| Formula | Symmetry | Case | Theory | Remark | Result |
|---|---|---|---|---|---|
| BaSrNiWO6 | F-43m | +1.6% uniaxial strain along [001] | HSE06 | - | theoretical band gap 4.04 eV |
| W3NbO8 | P2/m | on the lattice of Ti3NbO8 | GGA-PBE | - | mean distance to the nearest neighbour 1.945 Å; mean distance from the W site to its 6 nearest neighbours 1.996 Å |
| ordered Cd0.5Hg0.5Co2O4 | F-43m | - | GGA-PBEsol | doubtful: it includes the strain energy of another functional's geometry | energy of formation -0.96 eV per atom |
| CrMoCSi | R3m | - | SevenNet-l3i5 (machine-learned potential) | without LO-TO splitting | top optical phonon 588 cm⁻¹ |
| Fe3Co4Ni5 | P2/m | - | MEAM (force field) | - | shear modulus (Hill average) 89.88 GPa; Young's modulus (Hill average) 235.0 GPa; Poisson's ratio (Hill average) 0.307; longitudinal speed of sound in a polycrystal 6.141 km/s; transverse speed of sound in a polycrystal 3.240 km/s; elastic Debye temperature 481.2 K |
| cubic perovskite CsSnI3 | - | - | LDA | - | shear modulus (Hill average) 9.55 GPa; Young's modulus (Hill average) 25.38 GPa; elastic constant C11 59.35 GPa; elastic constant C12 7.52 GPa; elastic constant C44 4.14 GPa; Poisson's ratio (Hill average) 0.329 |
| ordered Ge0.25Si0.75O2 | C2 | +1% biaxial strain in the (001) plane | MACE-MPA-0 (machine-learned potential) | - | energy relative to the unstrained cell 0.555 meV/atom; mean in-plane stress, positive in tension 0.564 GPa |
| TaTiN2 | Imm2 | - | GGA-PBEsol | - | density of states within about 0.2 eV of the Fermi level 0.646 states/eV per atom; mean Fermi velocity 2.565 10⁵ m/s |
| MgGdGa | P-62m | - | GGA-PBEsol | - | volume 22.3 Å³ per atom |
| ScAl2P3 | P-6m2 | - | MS2 | doubtful: it includes the strain energy of another functional's geometry | energy of formation -0.75 eV per atom |
| Ba2ZrSnO6 | P4/mmm | -2.4% biaxial strain in the (001) plane | GGA-PBEsol | - | mean electron mass 0.32 electron masses |
| RuNbO4 | Cmmm | +0.8% uniaxial strain along [100] | MACE-MPA-0 (machine-learned potential) | - | volume 11.7 Å³ per atom |
| InGaSe2 | P63mc | - | r2SCAN+rVV10 | - | theoretical band gap 0.91 eV |
| HfZr3O8 | P1 | -4.5% biaxial strain in the (001) plane | GW (G0W0 from PBEsol) | - | theoretical band gap 5.63 eV |
| PdNiGe2 | P2_1/m | +1.5% biaxial strain in the (001) plane | LDA | - | longest distance from Ni to its first shell of neighbours 2.898 Å; strain normal to the (001) plane -1.813 % |
| Ca2BiTaO6 | I4/m | at 4 GPa | LDA | - | lattice constant a 5.638 Å; lattice constant c 8.299 Å; density 7.128 g/cm³; mean distance to the nearest neighbour 2.076 Å; shortest distance from O to its first shell of neighbours 1.941 Å; longest distance from O to its first shell of neighbours 1.963 Å |
| LaScAl2O6 | P4/mmm | - | RPBE | doubtful | hole mass (harmonic mean over directions) 0.867 m_e |
| AgInSTe | C2 | C2 order | MACE-MPA-0+D3(BJ) (machine-learned potential) | - | energy of formation -0.31 eV per atom |
| GeSi11 | Pmm2 | +3% uniaxial strain along [010] | GGA-PBEsol | - | theoretical band gap 0.15 eV |
| Mo3C2 | Pnma | - | r²SCAN | - | density of states within about 0.4 eV of the Fermi level 0.430 states/eV per atom |
| Ba2SrTi3O9 | Cmmm | +1.5% biaxial strain in the (001) plane | GGA-PBEsol | - | longest distance from O to its first shell of neighbours 2.029 Å; strain normal to the (001) plane -0.964 % |
| ZrGeSi2O8 | Imm2 | - | HSE06@PBE | - | theoretical smallest direct gap 4.555 eV |
| ordered NaO3I0.5Br0.5 | Cm | - | MACE-MPA-0 (machine-learned potential) | without LO-TO splitting | top optical phonon 810 cm⁻¹ |
| cubic perovskite YAlO3 | Pm-3m | - | mBJ | - | theoretical smallest direct gap 4.558 eV |